Calculations on rhombohedral InSc2S (R-3m) with PBEsol yield an electronic DOS in a window of about ±0.2 eV centered on the Fermi energy of 0.485 states/eV per atom, an average Fermi velocity of 4.277 10⁵ m/s, a G_VRH of 45.73 GPa, a modulus of elasticity (Hill average) of 115.7 GPa, a single-crystal elastic constant C11 of 142.2 GPa and a single-crystal elastic constant C12 of 36.16 GPa. With r2SCAN, we obtain for rhombohedral ordered Mg0.4Cd0.2Zn0.4S (R3m) a heat of formation of -1.2 eV per atom. With DD-PBE0, we obtain for Bi5SbWO12 (P1) (+4.5% biaxial strain in the (010) plane, other dimensions held) a calculated bandgap of 3.8 eV. With PBEsol, we obtain for tetragonal CsClF (I4/mmm) a bulk modulus K of 20 GPa.